{"formula": "LiNbIrIn", "sg": "F-43m", "xc": "PBEsol", "formation energy [eV/atom]": -0.43}
{"formula": "SrMgCr₂O₈", "sg": "I4̄m2", "xc": "PBEsol", "formation energy [eV/atom]": -2.22}
{"formula": "Ru₃Cu₂Si₅", "sg": "R3̄m", "xc": "N12", "remark": "doubtful: it includes the strain energy of another functional's geometry", "formation energy [eV/atom]": -0.37}
{"formula": "SnPt3Se8", "sg": "C2/m", "xc": "r2SCAN+D3(BJ)", "formation energy [eV/atom]": -0.46}
{"formula": "Ag2ZnSiS2Te2", "sg": "C2", "xc": "r2SCAN", "formation energy [eV/atom]": -0.38}
{"formula": "Cd7HgS7Se", "sg": "R3m", "xc": "HSE06", "remark": "doubtful: it includes the strain energy of another functional's geometry", "formation energy [eV/atom]": -0.68}
{"formula": "SnGe4S5", "sg": "Immm", "xc": "HSE06", "remark": "doubtful: it includes the strain energy of another functional's geometry", "formation energy [eV/atom]": -0.14}
{"formula": "Cs₂NbVS₄", "sg": "P6̄m2", "xc": "r2SCAN", "formation energy [eV/atom]": -1.16}
{"formula": "TaCoPt2Al4", "sg": "P4/mmm", "xc": "MACE-MPA-0 (machine-learned potential)", "formation energy [eV/atom]": -0.57}
{"formula": "Ta₆MoW₄Ir", "sg": "Imm2", "xc": "mBEEF", "remark": "doubtful: it includes the strain energy of another functional's geometry", "formation energy [eV/atom]": -0.23}
{"formula": "ordered Mg₀.₅Zn₀.₅PbSe₂", "sg": "I4̄", "xc": "r2SCAN", "formation energy [eV/atom]": -0.76}
{"formula": "CsTiI₃", "sg": "P6₃/mmc", "xc": "LDA", "remark": "doubtful: it includes the strain energy of another functional's geometry", "formation energy [eV/atom]": -1.54}
{"formula": "beta-BiI", "sg": "C2/m", "xc": "rev-vdW-DF2", "formation energy [eV/atom]": -0.51, "lab value": "formation enthalpy -13.33 kcal/mol (298 K)"}
{"formula": "Ta₂RuCo₃Ni₂", "sg": "Cmmm", "xc": "AM05", "remark": "doubtful: it includes the strain energy of another functional's geometry", "formation energy [eV/atom]": -0.27}
{"formula": "ordered K₂Na₀.₅Li₀.₅BP₂", "sg": "Cm", "xc": "r2SCAN+rVV10", "formation energy [eV/atom]": -0.54}
{"formula": "HfTi₂N₂", "sg": "Immm", "xc": "vdW-DF3-opt1", "formation energy [eV/atom]": -1.76}
{"formula": "Sc₃VC₂P₂", "sg": "P3̄m1", "xc": "r2SCAN+SOC", "remark": "doubtful: it includes the strain energy of another functional's geometry", "formation energy [eV/atom]": -0.94}
{"formula": "Au₃Ag", "sg": "Pmm2", "xc": "SevenNet-l3i5 (machine-learned potential)", "formation energy [eV/atom]": -0.03}
{"formula": "KAg₂SbCl₆", "sg": "R3", "xc": "WC", "formation energy [eV/atom]": -1.01}
{"formula": "Hg3MgS2Se2", "sg": "Cmm2", "xc": "r2SCAN", "formation energy [eV/atom]": -0.54}
{"formula": "HfSbO₄", "sg": "C2/m", "xc": "rev-vdW-DF2", "formation energy [eV/atom]": -2.29}
{"formula": "ordered Sn₀.₅Si₀.₅N", "sg": "P6̄m2", "xc": "LDA", "formation energy [eV/atom]": 0.23}
{"formula": "Ba3La3YO9", "sg": "R3", "xc": "r2SCAN", "formation energy [eV/atom]": -3.38}
{"formula": "IrCuS₄", "sg": "P2/m", "xc": "PBEsol", "formation energy [eV/atom]": -0.32}